Computed values

monoclinic In6AlGaN8 (Cm) by PBE => energy of mixing from In3GaN4 and In3AlN4 in the Pm structure 0.322 meV/atom